Simulation summary

Task: estimate the r²SCAN molecular dynamics result for the recoil ejection of Ge from the surface of bare Ge(111), with adatoms and rest atoms (2×2) (primary knock-on atom: outermost Ge with 4 Ge–Ge bonds to the surface, 5.939 eV along the outward normal, 1.66 nm² simulation cell, 0 K, one trajectory).
Answer: mag. moment on the Ge (atomic spheres, 14.58 fs) 0.00 μB, mag. moment on the Ge (atomic spheres, 27.55 fs) 0.14 μB, mag. moment on the Ge (atomic spheres, 46.01 fs) 0.51 μB, mag. moment on the Ge (atomic spheres, 69.19 fs) 0.66 μB, mag. moment on the Ge (atomic spheres, 93.47 fs) 0.70 μB and mag. moment on the Ge (atomic spheres, 128.84 fs) 0.72 μB

Q: What does transition-state theory on rev-vdW-DF2//r²SCAN+rVV10 give for the reaction O-GaMe2* + AcOH → O-GaMe(OAc)* + CH4 (co-reactant's ligand exchange; following O-H* + GaMe3 → O-GaMe2* + CH4; the grafted Ga is bonded to one O and one OH of the surface) on hydroxylated α-cristobalite SiO2(101) (single silanols, 4.9 OH/nm²) (cell area 1.63 nm²) (remark: r2SCAN+rVV10 missed its lab check on barriers)?
A: The lg(r/s⁻¹) per vacant site for reaction from the gas phase at 100 °C and 1 Torr is 3.6, the lg(r/s⁻¹) per vacant site for reaction from the gas phase at 200 °C and 1 Torr is 2.9, the lg(r/s⁻¹) per vacant site for reaction from the gas phase at 300 °C and 1 Torr is 2.4, the lg(r/s⁻¹) per vacant site for reaction from the gas phase at 400 °C and 1 Torr is 2.1, the log10 of the rate constant (s⁻¹) for reaction from the adsorbed state at 100 °C is 4.1 and the log10 of the rate constant (s⁻¹) for reaction from the adsorbed state at 200 °C is 5.9.

Task: estimate the DD-PBE0 on HSE06 geometries result for N on O's site next to N on O's site in anatase TiO2 [I41/amd] (charge -1, spin 1/2, about C1 symmetry, nucleus: O with 3 Ti at 1.92 to 2.00 Å, 2.75 Å from the atom with the most spin) (remark: this charge is never the stable one).
Answer: isotropic hyperfine parameter a for ¹⁷O -8.53 MHz, anisotropic ¹⁷O hyperfine coupling constant b (A∥ = a + 2b) -6.13 MHz, CQ(¹⁷O) -0.92 MHz and site spin magnetisation (Voronoi-cell integration) 0.037 electrons

Task: estimate the r²SCAN+rVV10 on r²SCAN geometries result for the recoil ejection of O from the surface of fluorinated bixbyite In2O3(111) with 3.4 bridging F per nm² (kick 25° from the outward normal at a random open azimuth to the O atom with 3 O-In bonds to the surface, 0.63 Å below the highest atom, 1.78 nm² cell at 0 K) (remark: not checked against measurements).
Answer: energy to remove a neutral O atom to infinity without relaxation 6.33 eV

Q: What does HISS give for an N vacancy with added F near the Al2O3/GaN(0001) interface (N-face GaN(000-1)/Al2O3, interface no. 2, 0.9 Å on the GaN side) (remark: one site in one model; shallow levels aren't counted)?
A: The equilibrium charge state with EF = E_VBM of GaN is 2 e and the most stable defect charge when the Fermi energy is at the bottom of the GaN conduction band is 0.00 e.

Q: What does RPBE on rescaled rev-vdW-DF2 geometries give for inward diffusion of S at the stepped Mo(321) surface (1.8 S atoms/nm², from its most stable site on the surface to that 2.15 to 4.3 Å deep) (remark: not checked against measurements; the saddle leads to a state with a displaced host atom)?
A: The overall ΔE‡ (no ZPE correction) is 6.54 eV.

Task: estimate the DFT-r2SCAN result for N on O's site in theta-Al2O3 [C2/m] (on the O site with 4 Al neighbours at a mean 1.93 Å, net spin 1 μB at charge 0 and 0 μB at charge -1, in a metastable form at charge 0) (remark: such energies were too low in their lab check).
Answer: vertical photoluminescence energy for electron capture at charge 0 2.81 eV and vertical photoionisation energy for hole release from charge state 0 2.76 eV

Q: What does DLPNO-CCSD(T)/CBS//B3LYP-D4 plus ωB97M-V/SMD solvation with no outer waters give for [Zr(OH)4(H2O)2](aq) + C5H9NO2 ⇌ [Zr(C5H8NO2)(OH)3(H2O)](aq) + 2 H2O (ligand, in any protonation state: L-prolinate) (remark: not checked against measurements, and ωB97M-V/SMD's mean absolute error on binding constants is 9.3 log units)?
A: The log Keq at 25 °C is 5.4.

Task: estimate the r²SCAN on HSE06 geometries result for a N–vacancy defect pair (NO–VY) in cubic yttrium sesquioxide (charge -1, spin 1/2, on the Y site with 6 O at a mean 2.28 Å, about C1 symmetry, nucleus: Y with 6 O at 2.24 to 2.33 Å, 5.0 Å from the atom with the most spin) (remark: this charge is never the stable one).
Answer: site spin magnetisation (Voronoi-cell integration) 0.001 electrons

Q: What does DD-PBE0 give for H interstitial in amorphous In-Hf-O (In:Hf = 5:1) (155-atom model no. 6) (remark: a learned potential made the glass; the activation energy is too high, to judge by measurements on In-Ga-Zn oxides)?
A: The macroscopic migration barrier, highest saddle on the easiest long-range path minus deepest-site energy, q = +1 is 1.60 eV.

Q: What does optB88-vdW//rev-vdW-DF2 give for the surface reaction RuF5(ads) + Al(ads) → RuF4(ads) + AlF(ads) on Al/Ru-terminated RuAl(110) (remark: this method puts whole depositions too far uphill)?
A: The energy of reaction with all species adsorbed separately is -2.10 eV.

Q: What does r²SCAN molecular dynamics give for one impact of a neutral 25 eV Kr atom on monoclinic HfO2(-111) after fluorination to a coverage of 18.3 F/nm² (along the normal, straight-in line passing 1.14 Å from F (z = +1.0 Å) and 1.30 Å from Hf (z = −0.5 Å), z from the top, slab at 0 K) (remark: the total energy wasn't well conserved; one trajectory, not a mean)?
A: The maximum O recoil energy in the slab is 0.85 eV, the maximum Hf recoil energy in the slab is 2.75 eV and the maximum F recoil energy in the slab is 3.73 eV.

Q: What does r²SCAN+rVV10 give for an isolated W adatom at the A-type step (square microfacet) of Ag(111) (remark: this method missed its lab check on barriers; the adatom is metastable, as it's lower once it enters or rearranges the surface)?
A: The hopping activation energy on the upper side of the step, on the terrace is 0.054 eV, the hop barrier for an adatom attached at the step's foot, moving along the step is 0.377 eV, the hopping barrier for interlayer transport down the step, measured from the upper-edge site is 0.532 eV, the Schwoebel barrier for hopping over the step edge (descent saddle less terrace saddle) is 0.493 eV, the energy barrier for an adatom at the upper step edge to descend by exchange with a step-edge atom is 0.089 eV and the step-edge (Ehrlich–Schwoebel) barrier for interlayer exchange, descent saddle minus terrace saddle is 0.051 eV.

Q: What does LC-ωPBE-D3(BJ)/SMD//B3LYP-D4 give for Si-Si bond cleavage in SiH2(SiH3)-SiH3 (a cluster model of silicon) by OH⁻ in aqueous solution (1 M etchant, 6 more waters treated explicitly, associative channel) (remark: this method missed its lab check)?
A: The overall free-energy barrier ΔG‡ (25 °C, largest climb from the reactants or any earlier minimum) is 73.2 kJ/mol and the base-10 logarithm of the per-bond Eyring rate in s⁻¹ at 25 °C and an etchant concentration of 1 mol L⁻¹ is 0.0.

Task: estimate the LAK on r²SCAN geometries result for an O atom (bonded to 2 In and 1 Ga; 3.84 Å from the defect) at an O vacancy with one H 3.6 Å away (charge -1; as H on metal; the missing O was bonded to 2 In, 1 Ga and 1 Zn; the metals nearest to the vacant site are Zn at 1.8 Å, In at 1.8 Å, Zn at 2.5 Å, In at 2.7 Å and In at 3.5 Å) in amorphous InGaZnO_x (In/Ga/Zn molar ratio 4/1/1) (remark: such values missed their lab check; a learned potential made the glass; it may ionize in a larger cell; metals trap two of the electrons, and in HSE06 such forms are almost never as stable as charge +1).
Answer: ¹⁷O quadrupolar coupling constant C_Q 4.67 MHz

Q: What does DD-r²SCAN + one-dimensional multiphonon theory with HSE06 coupling give for substitutional Sn on the La site (SnLa) in hexagonal lanthanum sesquioxide [P-3m1] (net spin moment: 0 μB for charge +1, 1 μB for charge 0, metastable defect configuration for charge +1) (remark: one charge is never the lowest (negative U); the host also self-traps holes; such values missed their lab check badly, and real capture can be far faster)?
A: The hole trapping cross-section at 300 K, direct multiphonon mechanism, trap charge 0 before capture is 3.4e-24 cm².